Simulation summary

harmonic transition-state theory on r2SCAN+rVV10//rev-vdW-DF2 predicts that dissociation of adsorbed cyclo[CH2CH2CH2CH2CH2] into cyclo[CH2CH2CH2CH2CH]* and H* on Mo(111) (remark: the same calculation in rev-vdW-DF2 missed its lab check on barriers) has a log10 k_fwd (s⁻¹) at 200 °C of 9.5, a log10 k_fwd (s⁻¹) at 300 °C of 9.8, a log10 k_fwd (s⁻¹) at 400 °C of 10.1, a log10(k_rev/s⁻¹) at 300 °C, per site at unit coverages of 5.3 and a log10 of the reactive sticking probability at 300 °C of -0.4.

harmonic transition-state theory on r2SCAN+rVV10//rev-vdW-DF2 gives the reaction AlH(Cp)* → AlH* + (Cp)* on Al/Ir-terminated IrAl(110) (remark: the same calculation in rev-vdW-DF2 missed its lab check on barriers; only an estimate, as no saddle converged) a log10 k_fwd (s⁻¹) at 200 °C of 4.3, a log10 k_fwd (s⁻¹) at 300 °C of 5.9, a log10 k_fwd (s⁻¹) at 400 °C of 7.1 and a log10(k_rev/s⁻¹) at 300 °C, per site at unit coverages of 7.7.

harmonic transition-state theory on optB88-vdW//rev-vdW-DF2 gives the reaction Ti(N(CH3)2)3(Cp)* + H* → Ti(N(CH3)2)2(Cp)* + HN(CH3)2* on Si-terminated C49-TiSi2(021) (axes a < c < b) (remark: the same calculation in rev-vdW-DF2 missed its lab check on barriers; the saddle is only one stage's, and another may be higher; DFT didn't follow the whole path) a log10 of the forward rate coefficient in s⁻¹ per surface site at 200 °C, for unit coverages of the reactants of -1.0, a log10 of the forward rate coefficient in s⁻¹ per surface site at 300 °C, for unit coverages of the reactants of 1.4, a log10 of the forward rate coefficient in s⁻¹ per surface site at 400 °C, for unit coverages of the reactants of 3.1 and a log10(k_rev/s⁻¹) at 300 °C, per site at unit coverages of -4.1.

harmonic transition-state theory on rev-vdW-DF2 predicts that H abstraction from SiHN(C(CH3)(NCH3))(CH3)* by the Si-terminated CoSi2(111) surface to give SiN(C(CH3)(NCH3))(CH3)* and H* (remark: this method missed its lab check on barriers) has a log10 k_fwd (s⁻¹) at 200 °C of 2.8, a log10 k_fwd (s⁻¹) at 300 °C of 4.7, a log10 k_fwd (s⁻¹) at 400 °C of 6.0 and a log10(k_rev/s⁻¹) at 300 °C, per site at unit coverages of 1.1.

harmonic transition-state theory on optB88-vdW//rev-vdW-DF2 gives Al/Co-terminated CoAl(110): Al(Me-amd)(CH3)2* -> Al(CH3)2* + Me-amd* (Me-amd: N,N'-dimethylacetamidinate) (remark: the same calculation in rev-vdW-DF2 missed its lab check on barriers; a bond is so stretched that an adsorbate may be little more than its pieces; the barrier may be far too high, as the path may not begin at the reactant's lowest pose) a log10 k_fwd (s⁻¹) at 200 °C of 7.5, a log10 k_fwd (s⁻¹) at 300 °C of 8.3 and a log10 k_fwd (s⁻¹) at 400 °C of 8.8.

harmonic transition-state theory on r2SCAN+rVV10//rev-vdW-DF2 predicts that the reaction SiH3OC(CH3)(CHC(CH3)(O))* → SiH2OC(CH3)(CHC(CH3)(O))* + H* on Si-terminated IrSi(011) (axes b < a < c) (remark: the same calculation in rev-vdW-DF2 missed its lab check on barriers; a lower, chelated state may have been missed; the saddle has no imaginary mode on a rigid slab; it probably has a faster way to split; the saddle is mainly another motion than the bond's breaking) has a log10 k_fwd (s⁻¹) at 200 °C of 12.3, a log10 k_fwd (s⁻¹) at 300 °C of 12.3 and a log10 k_fwd (s⁻¹) at 400 °C of 12.3.

harmonic transition-state theory on rev-vdW-DF2 gives the reaction Al(CH3)3* → Al(CH3)2* + CH3* on Al/Sc-terminated Al3Sc(111) precovered with 10.3 Sc per nm² (1.16 nm² cell) (remark: this method missed its lab check on clean surfaces' barriers; the surface itself rearranges; the program warned about an electronic state; the barrier may be too high, as the path starts above the reactants' lowest state; may be too fast, as any rise to the separated fragments isn't counted) a log10 k_fwd (s⁻¹) at 200 °C of 8.5, a log10 k_fwd (s⁻¹) at 300 °C of 9.4 and a log10 k_fwd (s⁻¹) at 400 °C of 10.0.

harmonic transition-state theory on rev-vdW-DF2 predicts that the elementary step SiH3OC(CF3)(CHC(CF3)(O))* → SiH3* + hfac* over Cu(111) (hfac: hexafluoroacetylacetonate) (remark: this method missed its lab check on barriers; it probably has a faster way to split) has a log10 k_fwd (s⁻¹) at 200 °C of 7.7, a log10 k_fwd (s⁻¹) at 300 °C of 8.6, a log10 k_fwd (s⁻¹) at 400 °C of 9.2, a log10(k_rev/s⁻¹) at 300 °C, per site at unit coverages of 8.0 and a log10 of the reactive sticking probability at 300 °C of -3.3.

harmonic transition-state theory on r2SCAN+rVV10//rev-vdW-DF2 gives *Ta(NH)I → *Ta(HI)N on ε-TaN(10-11) (N-terminated) (remark: the same calculation in rev-vdW-DF2 missed its lab check on barriers; only an estimate, as no saddle converged) a log10 k_fwd (s⁻¹) at 200 °C of -14.0, a log10 k_fwd (s⁻¹) at 300 °C of -9.2, a log10 k_fwd (s⁻¹) at 400 °C of -5.8 and a log10 kr (s⁻¹) for the reverse reaction at 300 °C of 9.4.

harmonic transition-state theory on optB88-vdW//rev-vdW-DF2 predicts that BH* dissociation into B* and H* on F-covered Rh(111) (13.9 F atoms nm⁻²) (surface cell area 1.01 nm²) (remark: the same calculation in rev-vdW-DF2 missed its lab check on clean surfaces' barriers; an adsorbed state may be short-lived; only an estimate, as no saddle converged) has a log10 k_fwd (s⁻¹) at 200 °C of -8.4, a log10 k_fwd (s⁻¹) at 300 °C of -4.6 and a log10 k_fwd (s⁻¹) at 400 °C of -2.0.

harmonic transition-state theory on RPBE//rev-vdW-DF2 gives decomposition of surface-bound Ru(CH3C(CH)CHC(CH2)CH3) to adsorbed Ru and adsorbed CH3C(CH)CHC(CH2)CH3 on ruthenium (10-15) (remark: the barrier may be far too high, as the path may not begin at the reactant's lowest pose) a log10 k_fwd (s⁻¹) at 200 °C of -1.6, a log10 k_fwd (s⁻¹) at 300 °C of 1.0, a log10 k_fwd (s⁻¹) at 400 °C of 2.9 and a log10(k_rev/s⁻¹) at 300 °C, per site at unit coverages of 6.7.

harmonic transition-state theory on optB88-vdW//rev-vdW-DF2 gives the reaction Al(CH3CH(CH2)CH3)3Cl* + TiCl3* → Al(CH3CH(CH2)CH3)2Cl* + Ti(CH3CH(CH2)CH3)Cl3* on Al-terminated Al3Ti(110) (remark: the same calculation in rev-vdW-DF2 missed its lab check on barriers; only an estimate, as no saddle converged) a log10 of the forward rate coefficient in s⁻¹ per surface site at 200 °C, for unit coverages of the reactants of 4.2, a log10 of the forward rate coefficient in s⁻¹ per surface site at 300 °C, for unit coverages of the reactants of 5.5, a log10 of the forward rate coefficient in s⁻¹ per surface site at 400 °C, for unit coverages of the reactants of 6.5 and a log10(k_rev/s⁻¹) at 300 °C, per site at unit coverages of 2.9.

harmonic transition-state theory on rev-vdW-DF2 gives the reaction CH3CH2CH2CH2* → CH3CH2CH2CH* + H* on Si-terminated NbSi2(10-12) (remark: this method missed its lab check on barriers; the barrier may be too low, as DFT didn't follow the whole path) a log10 k_fwd (s⁻¹) at 200 °C of 4.8, a log10 k_fwd (s⁻¹) at 300 °C of 6.3, a log10 k_fwd (s⁻¹) at 400 °C of 7.3 and a log10(k_rev/s⁻¹) at 300 °C, per site at unit coverages of 6.3.

harmonic transition-state theory on rev-vdW-DF2 gives *Al(C2H5)2Cl → *Al(C2H5)Cl + *C2H5 on the Al-terminated (110) facet of Al3Ta (remark: this method missed its lab check on barriers; no saddle was found on the path) a log10 k_fwd (s⁻¹) at 200 °C of 11.6, a log10 k_fwd (s⁻¹) at 300 °C of 12.1, a log10 k_fwd (s⁻¹) at 400 °C of 12.5, a log10(k_rev/s⁻¹) at 300 °C, per site at unit coverages of 13.1 and a log10 of the reactive sticking probability at 300 °C of 0.0.

harmonic transition-state theory on r2SCAN+rVV10//rev-vdW-DF2 gives the reaction Mo(Cp)* → Mo* + (Cp)* on Si-terminated hexagonal MoSi2(10-11) (remark: the same calculation in rev-vdW-DF2 missed its lab check on barriers; only an estimate, as no saddle converged) a log10 k_fwd (s⁻¹) at 200 °C of -14.3, a log10 k_fwd (s⁻¹) at 300 °C of -9.6, a log10 k_fwd (s⁻¹) at 400 °C of -6.2 and a log10(k_rev/s⁻¹) at 300 °C, per site at unit coverages of 11.2.

harmonic transition-state theory on rev-vdW-DF2 gives CF2C(O)CC(CF3)O(a) → CF3C(O)CCO(a) + CF2(a) on the iridium (211) surface (remark: this method missed its lab check on barriers) a log10 k_fwd (s⁻¹) at 200 °C of 7.2, a log10 k_fwd (s⁻¹) at 300 °C of 8.4, a log10 k_fwd (s⁻¹) at 400 °C of 9.2 and a log10(k_rev/s⁻¹) at 300 °C, per site at unit coverages of 1.2.

harmonic transition-state theory on rev-vdW-DF2 predicts that the reaction CH2NH* → CH2N* + H* on Co/Si-terminated CoSi(100) (remark: this method missed its lab check on barriers) has a log10 k_fwd (s⁻¹) at 200 °C of 0.5, a log10 k_fwd (s⁻¹) at 300 °C of 2.8, a log10 k_fwd (s⁻¹) at 400 °C of 4.4, a log10(k_rev/s⁻¹) at 300 °C, per site at unit coverages of 6.3 and a log10 of the reactive sticking probability at 300 °C of 0.0.

harmonic transition-state theory on optB88-vdW//rev-vdW-DF2 gives the surface reaction AlI4* → AlI3* + I* on the Al-terminated γ-TiAl(110) surface (remark: the same calculation in rev-vdW-DF2 missed its lab check on barriers; a reactant or product has no intact minimum) a log10 k_fwd (s⁻¹) at 200 °C of 12.1, a log10 k_fwd (s⁻¹) at 300 °C of 12.1 and a log10 k_fwd (s⁻¹) at 400 °C of 12.1.

harmonic transition-state theory on r2SCAN+rVV10//rev-vdW-DF2 predicts that the surface step SiH4* + Br* ⟶ SiH3* + HBr* on tetragonal WSi2(112) terminated by Si (remark: the same calculation in rev-vdW-DF2 missed its lab check on barriers) has a log10 of the forward rate coefficient in s⁻¹ per surface site at 200 °C, for unit coverages of the reactants of -2.5, a log10 of the forward rate coefficient in s⁻¹ per surface site at 300 °C, for unit coverages of the reactants of -0.1, a log10 of the forward rate coefficient in s⁻¹ per surface site at 400 °C, for unit coverages of the reactants of 1.6 and a log10(k_rev/s⁻¹) at 300 °C, per site at unit coverages of 6.7.

harmonic transition-state theory on optB88-vdW//rev-vdW-DF2 gives *CH2CH → *CH2C + *H on the N/Ti-terminated TiN(100) facet (remark: the same calculation in rev-vdW-DF2 missed its lab check on barriers) a log10 k_fwd (s⁻¹) at 200 °C of -1.1, a log10 k_fwd (s⁻¹) at 300 °C of 1.0, a log10 k_fwd (s⁻¹) at 400 °C of 2.6 and a log10(k_rev/s⁻¹) at 300 °C, per site at unit coverages of 9.4.

harmonic transition-state theory on rev-vdW-DF2 predicts that the reaction RuO3(OH)* → RuO3* + OH* on Ru/Si-terminated CsCl-type RuSi(110) (remark: this method missed its lab check on barriers; the surface itself rearranges; only an estimate, as no saddle converged; a reactant or product has no intact minimum) has a log10 k_fwd (s⁻¹) at 200 °C of 6.5, a log10 k_fwd (s⁻¹) at 300 °C of 7.7 and a log10 k_fwd (s⁻¹) at 400 °C of 8.5.

harmonic transition-state theory on r2SCAN+rVV10//rev-vdW-DF2 gives the reaction CH3N(CH2)CH2CH2N(CH3)CH3* → CH3N(CH3)CH2CH2NCH3* + CH2* on Ni/Si-terminated NiSi(111) (remark: the same calculation in rev-vdW-DF2 missed its lab check on barriers) a log10 k_fwd (s⁻¹) at 200 °C of 5.9, a log10 k_fwd (s⁻¹) at 300 °C of 7.2, a log10 k_fwd (s⁻¹) at 400 °C of 8.2 and a log10(k_rev/s⁻¹) at 300 °C, per site at unit coverages of -3.5.

harmonic transition-state theory on r2SCAN+rVV10//rev-vdW-DF2 predicts that the reaction Mo(HN(CH3)2)(N(CH3)2)2N* → Mo(N(CH3)2)2N* + HN(CH3)2* on Mo/N-terminated β-Mo2N(001) (remark: the same calculation in rev-vdW-DF2 missed its lab check on barriers; only an estimate, as no saddle converged) has a log10 k_fwd (s⁻¹) at 200 °C of 0.8, a log10 k_fwd (s⁻¹) at 300 °C of 3.2, a log10 k_fwd (s⁻¹) at 400 °C of 4.9 and a log10(k_rev/s⁻¹) at 300 °C, per site at unit coverages of -0.6.

harmonic transition-state theory on RPBE//rev-vdW-DF2 gives Ni(cyclo[C(CHCH3)CHCHCHCH])* dissociation on Al/Ni-terminated NiAl(110) (yielding Ni* + cyclo[C(CHCH3)CHCHCHCH]*) (remark: DFT didn't follow the whole path) a log10 k_fwd (s⁻¹) at 200 °C of -4.6, a log10 k_fwd (s⁻¹) at 300 °C of -1.5, a log10 k_fwd (s⁻¹) at 400 °C of 0.7 and a log10(k_rev/s⁻¹) at 300 °C, per site at unit coverages of 10.1.

harmonic transition-state theory on r2SCAN+rVV10//rev-vdW-DF2 gives the reaction N2H4* + Cl* → NH2NH* + HCl* on W(110) (remark: the same calculation in rev-vdW-DF2 missed its lab check on barriers) a log10 of the forward rate coefficient in s⁻¹ per surface site at 200 °C, for unit coverages of the reactants of -3.0, a log10 of the forward rate coefficient in s⁻¹ per surface site at 300 °C, for unit coverages of the reactants of -0.1, a log10 of the forward rate coefficient in s⁻¹ per surface site at 400 °C, for unit coverages of the reactants of 1.9 and a log10(k_rev/s⁻¹) at 300 °C, per site at unit coverages of 7.8.

harmonic transition-state theory on rev-vdW-DF2 gives the reaction cyclo[CH2CH2CH2CHCH2CH2CHCH]* → cod* + H* on Si-terminated PtSi(011) (axes b < a < c) (cod: 1,5-cyclooctadiene) (remark: this method missed its lab check on barriers) a log10 k_fwd (s⁻¹) at 200 °C of -5.8, a log10 k_fwd (s⁻¹) at 300 °C of -2.4, a log10 k_fwd (s⁻¹) at 400 °C of -0.1 and a log10(k_rev/s⁻¹) at 300 °C, per site at unit coverages of -2.7.